Relaxed structures from a DFT study of the ligand transfer F* + Al(C2H5)3 → C2H5* + AlF(C2H5)2, which hands C2H5 to a top Al atom (originally bonded to 3 O and 3 F) on fluorinated α-Al2O3(0001), with 15.3 F per nm²

They can include metastable forms and reference structures, such as a clean host or a free molecule. Learned potentials proposed many of the starting structures, and made any amorphous part.

A slab (Al43C6F42H15O42), relaxed in r2SCAN+rVV10 with the first 28 atoms held:
148
Lattice="12.5758 0 0 -6.2879 10.891 0 0 0 25" pbc="T T F"
F 10.91 0.639 6
F 1.387 1.123 6.001
F 3.873 1.349 6.001
F 6.419 2.195 6.001
F 9.472 2.679 6
F -0.618 2.905 6
F 1.928 3.751 6
F 4.981 4.235 6
F 7.466 4.461 6
F -2.563 5.307 6
F 0.489 5.791 6
F 2.975 6.017 6
F 5.521 6.863 6
F -4.002 7.347 6
F -1.516 7.573 6
F 1.03 8.419 6.001
F 4.082 8.903 6
F 6.568 9.129 6
F -3.462 9.975 6
F -0.409 10.459 6
F 2.077 10.684 6
Al 5.391 1.038 6.824
Al 0.899 2.593 6.824
Al 8.984 4.149 6.824
Al 4.492 5.705 6.824
Al 0.001 7.261 6.824
Al -4.491 8.817 6.824
Al 3.594 10.373 6.824
Al 2.696 0.519 7.153
Al 10.78 2.075 7.152
Al 6.289 3.63 7.153
Al 1.797 5.186 7.153
Al -2.694 6.742 7.153
Al 5.39 8.298 7.152
Al 0.899 9.854 7.153
O 4.28 0.076 8.065
O 6.779 0.556 8.065
O 9.605 0.924 8.066
O -0.212 1.633 8.065
O 2.287 2.112 8.066
O 5.114 2.48 8.066
O 7.873 3.188 8.065
O 10.372 3.668 8.066
O 0.622 4.036 8.066
O 3.382 4.744 8.066
O 5.88 5.224 8.065
O 8.707 5.592 8.066
O -1.11 6.3 8.066
O 1.388 6.779 8.065
O 4.215 7.148 8.066
O 6.974 7.856 8.067
O -3.103 8.335 8.066
O -0.276 8.703 8.066
O 2.484 9.411 8.065
O 4.982 9.892 8.066
O -4.768 10.259 8.066
Al 0.001 0.002 8.879
Al 8.085 1.557 8.882
Al 3.595 3.112 8.883
Al -0.897 4.668 8.883
Al 7.187 6.223 8.88
Al 2.695 7.779 8.879
Al -1.796 9.336 8.882
Al 5.391 1.038 9.425
Al 0.901 2.595 9.425
Al 8.984 4.149 9.426
Al 4.491 5.703 9.425
Al 0 7.26 9.426
Al -4.49 8.816 9.426
Al 3.593 10.374 9.425
O 8.362 0.113 10.24
O 11.19 0.479 10.245
O 1.113 0.961 10.238
O 3.871 1.669 10.24
O 6.698 2.038 10.241
O 9.197 2.518 10.241
O -0.62 3.225 10.24
O 2.206 3.595 10.242
O 4.706 4.073 10.242
O 7.464 4.78 10.241
O -2.285 5.15 10.243
O 0.215 5.629 10.243
O 2.972 6.337 10.241
O 5.8 6.704 10.239
O 8.298 7.185 10.242
O -1.519 7.891 10.243
O 1.308 8.262 10.24
O 3.809 8.744 10.242
O 6.562 9.447 10.245
O -3.183 9.817 10.24
O -0.684 10.296 10.24
Al 2.699 0.519 11.16
Al 10.781 2.077 11.161
Al 6.289 3.629 11.163
Al 1.798 5.186 11.166
Al -2.694 6.742 11.165
Al 5.391 8.294 11.152
Al 0.898 9.855 11.16
Al 0.005 0.003 11.474
Al 8.086 1.556 11.479
Al 3.594 3.112 11.48
Al -0.897 4.668 11.479
Al 7.189 6.221 11.475
Al 2.694 7.779 11.474
Al -1.795 9.335 11.478
F 7.053 0.401 12.306
F 9.606 1.238 12.302
F -0.475 1.474 12.304
F 2.563 1.956 12.308
F 5.109 2.798 12.31
F 7.601 3.024 12.311
F -1.926 3.511 12.31
F 0.618 4.353 12.312
F 3.11 4.582 12.312
F 6.158 5.068 12.308
F 8.701 5.91 12.311
F -1.383 6.136 12.312
F 1.669 6.626 12.312
F 4.215 7.469 12.299
F 6.697 7.691 12.307
F -2.826 8.181 12.311
F -0.279 9.021 12.309
F 2.212 9.249 12.307
F 5.267 9.738 12.336
F -4.768 10.571 12.297
F -2.28 10.805 12.309
H 5.257 6.449 14.412
H -5.104 9.007 14.416
H 2.331 10.784 14.447
H 10.91 1.076 14.581
H 1.201 0.689 14.711
H 3.218 7.982 14.73
C 8.994 0.395 15.341
C -5.471 9.507 15.32
Al 5.138 9.568 15.291
C 10.527 0.424 15.374
H 8.553 1.396 15.36
C 4.76 6.588 15.374
H -3.692 10.798 15.441
H 4.077 5.744 15.505
C 4.045 7.942 15.451
C -4.783 10.87 15.486
H 5.532 6.501 16.143
H 7.412 8.837 16.136
H 2.298 10.74 16.196
H 10.866 0.913 16.299
H 1.252 0.441 16.443
H 3.537 8.032 16.424

A slab (Al43C6F42H15O42), relaxed in r2SCAN+rVV10 with the first 28 atoms held:
148
Lattice="12.5758 0 0 -6.2879 10.891 0 0 0 25" pbc="T T F"
F 10.91 0.639 6
F 1.387 1.123 6.001
F 3.873 1.349 6.001
F 6.419 2.195 6.001
F 9.472 2.679 6
F -0.618 2.905 6
F 1.928 3.751 6
F 4.981 4.235 6
F 7.466 4.461 6
F -2.563 5.307 6
F 0.489 5.791 6
F 2.975 6.017 6
F 5.521 6.863 6
F -4.002 7.347 6
F -1.516 7.573 6
F 1.03 8.419 6.001
F 4.082 8.903 6
F 6.568 9.129 6
F -3.462 9.975 6
F -0.409 10.459 6
F 2.077 10.684 6
Al 5.391 1.038 6.824
Al 0.899 2.593 6.824
Al 8.984 4.149 6.824
Al 4.492 5.705 6.824
Al 0.001 7.261 6.824
Al -4.491 8.817 6.824
Al 3.594 10.373 6.824
Al 2.696 0.519 7.153
Al 10.78 2.075 7.153
Al 6.289 3.63 7.153
Al 1.797 5.186 7.153
Al -2.694 6.742 7.153
Al 5.39 8.298 7.152
Al 0.899 9.854 7.153
O 4.28 0.076 8.066
O 6.778 0.557 8.066
O 9.604 0.924 8.066
O -0.212 1.632 8.066
O 2.286 2.112 8.066
O 5.113 2.48 8.066
O 7.873 3.188 8.066
O 10.371 3.668 8.066
O 0.622 4.035 8.066
O 3.382 4.743 8.066
O 5.88 5.224 8.066
O 8.707 5.592 8.066
O -1.11 6.299 8.066
O 1.388 6.78 8.065
O 4.215 7.147 8.066
O 6.975 7.855 8.065
O -3.103 8.335 8.066
O -0.276 8.703 8.065
O 2.483 9.412 8.065
O 4.982 9.892 8.065
O -4.768 10.259 8.066
Al 0.001 0 8.881
Al 8.085 1.556 8.882
Al 3.594 3.111 8.882
Al -0.898 4.668 8.882
Al 7.188 6.223 8.879
Al 2.695 7.78 8.88
Al -1.795 9.335 8.882
Al 5.391 1.037 9.426
Al 0.899 2.593 9.427
Al 8.984 4.148 9.426
Al 4.491 5.704 9.425
Al 0.001 7.26 9.426
Al -4.489 8.817 9.424
Al 3.592 10.375 9.424
O 8.361 0.113 10.241
O 11.188 0.481 10.243
O 1.112 0.96 10.242
O 3.87 1.669 10.241
O 6.697 2.038 10.242
O 9.197 2.517 10.242
O -0.622 3.224 10.242
O 2.206 3.594 10.243
O 4.705 4.073 10.243
O 7.463 4.78 10.241
O -2.286 5.15 10.241
O 0.214 5.628 10.242
O 2.971 6.336 10.24
O 5.801 6.706 10.242
O 8.297 7.185 10.243
O -1.519 7.892 10.241
O 1.307 8.261 10.242
O 3.805 8.741 10.235
O 6.566 9.447 10.24
O -3.183 9.817 10.24
O -0.683 10.296 10.242
Al 5.386 8.298 11.144
Al 2.696 0.518 11.16
Al 10.78 2.075 11.165
Al 6.288 3.629 11.164
Al 1.797 5.186 11.165
Al -2.692 6.742 11.161
Al 0.899 9.854 11.164
Al -0.001 0.001 11.479
Al 8.085 1.556 11.478
Al 3.593 3.111 11.479
Al -0.897 4.667 11.479
Al 7.188 6.222 11.474
Al 2.693 7.778 11.476
Al -1.795 9.335 11.479
F 7.057 0.4 12.311
F 9.6 1.241 12.311
F -0.484 1.469 12.31
F 2.562 1.953 12.309
F 5.108 2.798 12.311
F 7.599 3.026 12.31
F -1.928 3.513 12.31
F 0.617 4.353 12.311
F 3.108 4.58 12.312
F 6.158 5.071 12.31
F 8.701 5.907 12.308
F -1.384 6.137 12.31
F 1.667 6.624 12.312
F 4.217 7.459 12.291
F 6.701 7.697 12.32
F -2.829 8.179 12.304
F -0.28 9.02 12.311
F 2.214 9.249 12.308
F 5.257 9.726 12.302
F -4.771 10.568 12.306
F -2.279 10.808 12.305
H 5.173 6.418 14.504
H -3.335 9.765 14.494
H -3.948 7.248 14.561
H 3.432 8.343 14.631
H 0.467 0.096 14.767
H 5.052 10.566 14.83
Al 6.499 8.458 15.241
H -2.143 8.779 15.337
C 6.023 10.366 15.295
H 2.893 6.852 15.402
C 5.081 7.098 15.36
C 3.649 7.643 15.443
C -4.183 7.949 15.372
C -3.185 9.115 15.359
H 5.285 6.459 16.23
H -3.299 9.748 16.242
H -4.045 7.352 16.284
H 3.485 8.195 16.372
C 5.976 10.799 16.775
H 12.014 0.967 16.892
H 5.228 10.235 17.339
H -5.639 10.645 17.275

A slab (Al43C6F42H15O42), relaxed in r2SCAN+rVV10 with the first 28 atoms held:
148
Lattice="12.5758 0 0 -6.2879 10.891 0 0 0 25" pbc="T T F"
F 10.91 0.639 6
F 1.387 1.123 6.001
F 3.873 1.349 6.001
F 6.419 2.195 6.001
F 9.472 2.679 6
F -0.618 2.905 6
F 1.928 3.751 6
F 4.981 4.235 6
F 7.466 4.461 6
F -2.563 5.307 6
F 0.489 5.791 6
F 2.975 6.017 6
F 5.521 6.863 6
F -4.002 7.347 6
F -1.516 7.573 6
F 1.03 8.419 6.001
F 4.082 8.903 6
F 6.568 9.129 6
F -3.462 9.975 6
F -0.409 10.459 6
F 2.077 10.684 6
Al 5.391 1.038 6.824
Al 0.899 2.593 6.824
Al 8.984 4.149 6.824
Al 4.492 5.705 6.824
Al 0.001 7.261 6.824
Al -4.491 8.817 6.824
Al 3.594 10.373 6.824
Al 2.696 0.518 7.153
Al 10.78 2.074 7.152
Al 6.289 3.631 7.153
Al 1.798 5.186 7.153
Al -2.694 6.743 7.152
Al 5.39 8.298 7.153
Al 0.899 9.854 7.153
O 4.28 0.076 8.066
O 6.778 0.556 8.066
O 9.605 0.924 8.066
O -0.211 1.632 8.066
O 2.287 2.112 8.066
O 5.114 2.479 8.066
O 7.873 3.188 8.066
O 10.371 3.668 8.066
O 0.622 4.035 8.065
O 3.382 4.743 8.065
O 5.88 5.224 8.065
O 8.706 5.592 8.066
O -1.11 6.3 8.065
O 1.388 6.78 8.065
O 4.215 7.147 8.065
O 6.975 7.856 8.066
O -3.103 8.336 8.066
O -0.277 8.703 8.066
O 2.483 9.411 8.066
O 4.982 9.891 8.066
O -4.767 10.259 8.066
Al 0.001 -0.001 8.883
Al 8.085 1.556 8.881
Al 3.594 3.111 8.882
Al -0.897 4.669 8.88
Al 7.187 6.224 8.882
Al 2.696 7.779 8.881
Al -1.796 9.335 8.882
Al 5.39 1.037 9.426
Al 0.901 2.593 9.424
Al 8.982 4.151 9.424
Al 4.493 5.705 9.425
Al 0 7.261 9.426
Al -4.49 8.817 9.427
Al 3.593 10.37 9.425
O 8.363 0.113 10.243
O 11.189 0.482 10.24
O 1.111 0.962 10.245
O 3.87 1.668 10.242
O 6.698 2.038 10.241
O 9.196 2.516 10.239
O -0.621 3.224 10.239
O 2.207 3.594 10.241
O 4.706 4.072 10.241
O 7.463 4.781 10.241
O -2.286 5.149 10.242
O 0.214 5.628 10.239
O 2.972 6.336 10.24
O 5.799 6.705 10.241
O 8.299 7.184 10.242
O -1.52 7.892 10.241
O 1.307 8.262 10.241
O 3.807 8.739 10.239
O 6.565 9.448 10.242
O -3.184 9.818 10.243
O -0.684 10.296 10.242
Al 10.78 2.075 11.143
Al 2.696 0.519 11.165
Al 6.288 3.631 11.162
Al 1.799 5.186 11.16
Al -2.694 6.742 11.164
Al 5.389 8.297 11.162
Al 0.898 9.853 11.164
Al 8.084 1.555 11.478
Al 3.595 3.112 11.478
Al -0.897 4.669 11.476
Al 7.187 6.224 11.478
Al 2.695 7.778 11.476
Al -1.796 9.335 11.479
Al -6.287 10.889 11.482
F 7.053 0.402 12.308
F 9.606 1.243 12.309
F -0.492 1.473 12.313
F 2.564 1.958 12.312
F 5.111 2.798 12.31
F 7.604 3.028 12.307
F -1.929 3.506 12.306
F 0.62 4.349 12.302
F 3.109 4.581 12.309
F 6.157 5.068 12.309
F 8.702 5.907 12.31
F -1.38 6.138 12.306
F 1.665 6.622 12.308
F 4.21 7.464 12.309
F 6.7 7.693 12.309
F -2.824 8.179 12.311
F -0.28 9.021 12.311
F 2.211 9.248 12.308
F 5.25 9.736 12.302
F -4.773 10.578 12.312
F -2.282 10.804 12.311
H -2.464 4.851 14.536
H 2.412 10.7 14.484
H -0.105 3.763 14.598
H 8.493 2.387 14.679
H 5.211 10.339 14.835
H 0.387 0.415 14.862
Al 10.9 1.902 15.321
H 7.28 0.315 15.391
C 8.375 0.332 15.387
C 11.997 0.271 15.36
C -0.836 3.676 15.412
C -1.798 4.872 15.402
H -1.278 5.834 15.385
C 8.945 1.755 15.455
H 2.424 10.619 16.233
H -0.216 3.707 16.319
H -2.442 4.868 16.285
H 8.632 2.237 16.392
C 5.952 10.749 16.826
H 6.54 9.831 16.909
H 0.205 0.631 17.38
H 5.013 10.572 17.359

A slab (Al42C2F41H5O42), relaxed in r2SCAN+rVV10 with the first 28 atoms held:
132
Lattice="12.5758 0 0 -6.2879 10.891 0 0 0 25" pbc="T T F"
F 10.91 0.639 6
F 1.387 1.123 6.001
F 3.873 1.349 6.001
F 6.419 2.195 6.001
F 9.472 2.679 6
F -0.618 2.905 6
F 1.928 3.751 6
F 4.981 4.235 6
F 7.466 4.461 6
F -2.563 5.307 6
F 0.489 5.791 6
F 2.975 6.017 6
F 5.521 6.863 6
F -4.002 7.347 6
F -1.516 7.573 6
F 1.03 8.419 6.001
F 4.082 8.903 6
F 6.568 9.129 6
F -3.462 9.975 6
F -0.409 10.459 6
F 2.077 10.684 6
Al 5.391 1.038 6.824
Al 0.899 2.593 6.824
Al 8.984 4.149 6.824
Al 4.492 5.705 6.824
Al 0.001 7.261 6.824
Al -4.491 8.817 6.824
Al 3.594 10.373 6.824
Al 6.292 3.627 7.148
Al 1.795 5.189 7.146
Al -2.694 6.738 7.145
Al 0.901 9.859 7.148
Al 2.67 0.511 7.162
Al 10.796 2.058 7.166
Al 5.395 8.325 7.16
O 9.576 0.933 8.041
O 2.309 2.138 8.038
O 6.981 7.821 8.043
O 4.272 0.081 8.083
O 6.767 0.559 8.07
O -0.201 1.643 8.086
O 5.112 2.479 8.077
O 7.867 3.191 8.07
O 10.372 3.666 8.074
O 0.63 4.053 8.07
O 3.38 4.755 8.073
O 5.876 5.21 8.065
O 8.714 5.581 8.065
O -1.103 6.3 8.071
O 1.395 6.782 8.075
O 4.218 7.146 8.072
O -3.094 8.318 8.056
O -0.273 8.703 8.069
O 2.469 9.415 8.06
O 4.976 9.902 8.081
O -4.768 10.247 8.088
Al 8.082 1.558 8.877
Al 3.59 3.118 8.856
Al -0.897 4.665 8.876
Al 7.196 6.2 8.863
Al 2.701 7.8 8.868
Al -1.8 9.322 8.862
Al -0.007 0.013 9.133
Al 5.387 1.042 9.429
Al 0.901 2.599 9.399
Al 8.993 4.138 9.43
Al 4.488 5.696 9.407
Al 0.011 7.264 9.429
Al -4.521 8.792 9.387
Al 3.606 10.412 9.403
O 8.348 0.119 10.236
O 11.125 0.506 10.217
O 1.181 1.035 10.191
O 4.709 4.07 10.243
O -2.28 5.153 10.245
O 5.802 6.672 10.222
O 8.305 7.166 10.233
O 3.815 8.765 10.218
O 6.581 9.389 10.205
O -3.185 9.758 10.216
O -0.695 10.303 10.25
O 3.843 1.668 10.286
O 6.686 2.043 10.255
O 9.197 2.517 10.251
O -0.602 3.233 10.255
O 2.21 3.618 10.257
O 7.471 4.774 10.252
O 0.227 5.643 10.267
O 3.007 6.357 10.277
O -1.505 7.891 10.253
O 1.316 8.27 10.256
Al 2.624 0.421 10.967
Al 5.451 8.297 10.968
Al 10.835 2.001 11.127
Al 6.297 3.63 11.166
Al 1.806 5.22 11.169
Al -2.691 6.745 11.156
Al 0.898 9.875 11.156
Al 3.595 3.137 11.441
Al 8.116 1.564 11.473
Al -0.906 4.657 11.47
Al 7.192 6.239 11.47
Al 2.733 7.83 11.471
Al -1.794 9.344 11.469
F -2.359 10.841 12.249
F 7.07 0.422 12.318
F 9.634 1.237 12.322
F 5.07 2.808 12.33
F 7.589 3.019 12.328
F -1.923 3.493 12.299
F 0.62 4.369 12.341
F 3.111 4.578 12.33
F 6.158 5.084 12.313
F 8.693 5.939 12.329
F -1.391 6.124 12.322
F 1.744 6.654 12.345
F 4.298 7.752 12.32
F 6.684 7.754 12.258
F -2.817 8.194 12.317
F -0.29 9.062 12.331
F 2.208 9.281 12.315
F -4.754 10.7 12.427
F -0.408 1.608 12.452
F 2.424 2.077 12.456
Al 1.037 1.234 13.273
H 3.358 1.152 15.248
C 1.172 1.347 15.18
H 1.132 2.401 15.476
H -3.782 10.522 15.463
C 2.47 0.698 15.694
H 0.3 0.882 15.651
H 2.565 0.8 16.777

A slab (Al43C6F42H15O42), relaxed in r2SCAN+rVV10 with the first 28 atoms held:
148
Lattice="12.5758 0 0 -6.2879 10.891 0 0 0 25" pbc="T T F"
F 10.91 0.639 6
F 1.387 1.123 6.001
F 3.873 1.349 6.001
F 6.419 2.195 6.001
F 9.472 2.679 6
F -0.618 2.905 6
F 1.928 3.751 6
F 4.981 4.235 6
F 7.466 4.461 6
F -2.563 5.307 6
F 0.489 5.791 6
F 2.975 6.017 6
F 5.521 6.863 6
F -4.002 7.347 6
F -1.516 7.573 6
F 1.03 8.419 6.001
F 4.082 8.903 6
F 6.568 9.129 6
F -3.462 9.975 6
F -0.409 10.459 6
F 2.077 10.684 6
Al 5.391 1.038 6.824
Al 0.899 2.593 6.824
Al 8.984 4.149 6.824
Al 4.492 5.705 6.824
Al 0.001 7.261 6.824
Al -4.491 8.817 6.824
Al 3.594 10.373 6.824
Al 2.696 0.519 7.153
Al 10.78 2.075 7.152
Al 6.289 3.63 7.153
Al 1.797 5.186 7.153
Al -2.694 6.742 7.153
Al 5.39 8.298 7.152
Al 0.899 9.854 7.153
O 4.28 0.076 8.065
O 6.779 0.556 8.066
O 9.606 0.924 8.067
O -0.213 1.632 8.065
O 2.287 2.112 8.065
O 5.114 2.48 8.066
O 7.873 3.188 8.066
O 10.371 3.668 8.066
O 0.622 4.036 8.066
O 3.382 4.744 8.066
O 5.88 5.223 8.066
O 8.706 5.592 8.066
O -1.11 6.3 8.066
O 1.388 6.779 8.065
O 4.215 7.148 8.066
O 6.974 7.856 8.067
O -3.103 8.335 8.066
O -0.277 8.703 8.066
O 2.484 9.411 8.065
O 4.982 9.891 8.066
O -4.768 10.258 8.066
Al 0.001 0.002 8.878
Al 8.085 1.556 8.883
Al 3.595 3.111 8.882
Al -0.898 4.668 8.882
Al 7.187 6.223 8.881
Al 2.695 7.779 8.879
Al -1.796 9.335 8.882
Al 5.392 1.038 9.425
Al 0.9 2.595 9.425
Al 8.984 4.149 9.426
Al 4.492 5.703 9.425
Al 0 7.26 9.426
Al -4.49 8.816 9.426
Al 3.593 10.373 9.425
O 8.362 0.113 10.24
O 11.189 0.479 10.245
O 1.113 0.961 10.236
O 3.871 1.669 10.239
O 6.698 2.038 10.242
O 9.197 2.517 10.242
O -0.621 3.224 10.241
O 2.207 3.595 10.241
O 4.706 4.073 10.242
O 7.463 4.779 10.242
O -2.286 5.15 10.243
O 0.214 5.628 10.241
O 2.972 6.336 10.24
O 5.8 6.704 10.241
O 8.298 7.184 10.243
O -1.519 7.892 10.243
O 1.308 8.262 10.24
O 3.81 8.743 10.242
O 6.562 9.447 10.244
O -3.182 9.817 10.239
O -0.684 10.296 10.24
Al 2.7 0.52 11.158
Al 10.781 2.076 11.162
Al 6.289 3.629 11.165
Al 1.796 5.185 11.164
Al -2.693 6.742 11.165
Al 5.391 8.294 11.155
Al 0.898 9.855 11.159
Al 0.005 0.002 11.471
Al 8.086 1.555 11.479
Al 3.594 3.113 11.478
Al -0.897 4.667 11.478
Al 7.189 6.221 11.478
Al 2.693 7.777 11.474
Al -1.795 9.335 11.479
F 7.055 0.4 12.308
F 9.605 1.239 12.305
F -0.477 1.47 12.307
F 2.562 1.956 12.306
F 5.107 2.796 12.311
F 7.601 3.023 12.312
F -1.925 3.51 12.311
F 0.617 4.352 12.31
F 3.108 4.582 12.311
F 6.158 5.068 12.311
F 8.702 5.91 12.312
F -1.382 6.136 12.311
F 1.662 6.624 12.306
F 4.212 7.467 12.302
F 6.698 7.691 12.311
F -2.826 8.181 12.311
F -0.278 9.02 12.308
F 2.215 9.251 12.304
F 5.273 9.737 12.338
F -4.766 10.571 12.291
F -2.28 10.806 12.309
H -4.873 9.222 14.414
H 2.414 10.606 14.46
H 1.164 0.917 14.603
H 10.956 0.969 14.571
H 2.635 8.047 14.566
H 5.085 7.144 14.674
H 2.675 0.309 15.258
C 9.059 0.255 15.338
H 8.598 1.248 15.316
Al 5.359 9.559 15.328
C -5.257 9.734 15.306
C 1.588 0.272 15.376
C 10.59 0.325 15.38
H 2.798 6.5 15.387
C 3.091 7.554 15.427
C 4.612 7.744 15.462
H -4.857 9.141 16.141
H 2.368 10.625 16.209
H 1.351 0.743 16.333
H 10.909 0.856 16.29
H 2.616 7.988 16.309
H 5.012 7.313 16.392

A slab (Al43C6F42H15O42), relaxed in r2SCAN+rVV10 with the first 28 atoms held:
148
Lattice="12.5758 0 0 -6.2879 10.891 0 0 0 25" pbc="T T F"
F 10.91 0.639 6
F 1.387 1.123 6.001
F 3.873 1.349 6.001
F 6.419 2.195 6.001
F 9.472 2.679 6
F -0.618 2.905 6
F 1.928 3.751 6
F 4.981 4.235 6
F 7.466 4.461 6
F -2.563 5.307 6
F 0.489 5.791 6
F 2.975 6.017 6
F 5.521 6.863 6
F -4.002 7.347 6
F -1.516 7.573 6
F 1.03 8.419 6.001
F 4.082 8.903 6
F 6.568 9.129 6
F -3.462 9.975 6
F -0.409 10.459 6
F 2.077 10.684 6
Al 5.391 1.038 6.824
Al 0.899 2.593 6.824
Al 8.984 4.149 6.824
Al 4.492 5.705 6.824
Al 0.001 7.261 6.824
Al -4.491 8.817 6.824
Al 3.594 10.373 6.824
Al 2.696 0.519 7.153
Al 10.78 2.075 7.152
Al 6.289 3.63 7.153
Al 1.797 5.186 7.153
Al -2.694 6.742 7.153
Al 5.39 8.298 7.152
Al 0.899 9.854 7.153
O 4.28 0.076 8.066
O 6.778 0.556 8.065
O 9.605 0.924 8.066
O -0.212 1.632 8.065
O 2.287 2.112 8.066
O 5.113 2.48 8.066
O 7.873 3.188 8.065
O 10.372 3.668 8.065
O 0.622 4.036 8.066
O 3.382 4.744 8.066
O 5.88 5.224 8.065
O 8.707 5.592 8.066
O -1.11 6.3 8.066
O 1.388 6.779 8.066
O 4.215 7.147 8.066
O 6.974 7.856 8.066
O -3.103 8.336 8.066
O -0.276 8.703 8.066
O 2.484 9.411 8.065
O 4.982 9.891 8.065
O -4.768 10.259 8.067
Al 0 0.002 8.879
Al 8.085 1.557 8.88
Al 3.594 3.112 8.883
Al -0.897 4.668 8.882
Al 7.187 6.223 8.88
Al 2.695 7.779 8.881
Al -1.796 9.336 8.882
Al 5.391 1.038 9.426
Al 0.9 2.594 9.426
Al 8.984 4.15 9.426
Al 4.491 5.703 9.425
Al 0 7.261 9.427
Al -4.49 8.817 9.426
Al 3.593 10.374 9.424
O 8.361 0.113 10.24
O 11.19 0.481 10.242
O 1.113 0.961 10.24
O 3.871 1.669 10.242
O 6.698 2.039 10.242
O 9.197 2.518 10.239
O -0.621 3.225 10.241
O 2.206 3.594 10.242
O 4.706 4.073 10.242
O 7.464 4.781 10.241
O -2.285 5.151 10.243
O 0.215 5.629 10.243
O 2.972 6.336 10.242
O 5.799 6.705 10.239
O 8.299 7.185 10.242
O -1.519 7.892 10.243
O 1.309 8.262 10.242
O 3.808 8.742 10.241
O 6.562 9.448 10.244
O -3.183 9.817 10.24
O -0.684 10.297 10.242
Al 2.698 0.518 11.163
Al 10.78 2.077 11.158
Al 6.289 3.63 11.164
Al 1.798 5.185 11.166
Al -2.694 6.743 11.166
Al 5.39 8.295 11.152
Al 0.9 9.855 11.163
Al 0.004 0.001 11.473
Al 8.085 1.558 11.476
Al 3.594 3.111 11.48
Al -0.897 4.668 11.479
Al 7.188 6.223 11.475
Al 2.694 7.778 11.475
Al -1.795 9.335 11.478
F 7.06 0.401 12.311
F 9.604 1.239 12.298
F -0.482 1.469 12.307
F 2.563 1.955 12.31
F 5.11 2.797 12.311
F 7.602 3.026 12.309
F -1.926 3.511 12.309
F 0.617 4.353 12.311
F 3.109 4.58 12.311
F 6.156 5.07 12.307
F 8.7 5.912 12.312
F -1.383 6.136 12.312
F 1.669 6.624 12.312
F 4.215 7.469 12.303
F 6.701 7.697 12.304
F -2.826 8.181 12.311
F -0.279 9.022 12.31
F 2.214 9.248 12.311
F 5.258 9.739 12.326
F -4.769 10.569 12.3
F -2.28 10.804 12.31
H 5.585 6.584 14.402
H 7.179 9.25 14.53
H 2.867 10.847 14.467
H 0.711 0.94 14.572
H 10.935 1.823 14.611
H 3.269 7.607 14.813
H 9.404 2.285 15.342
C 9.781 0.12 15.356
C 1.057 0.336 15.413
H 2.151 0.341 15.382
C 10.24 1.581 15.416
C 5.094 6.575 15.377
Al 4.817 9.559 15.359
C 6.768 9.806 15.384
H 4.617 5.596 15.486
C 4.102 7.734 15.517
H 5.886 6.633 16.128
H 2.809 10.803 16.192
H 0.757 0.87 16.318
H 7.138 9.243 16.254
H 10.759 1.797 16.353
H 3.616 7.683 16.503
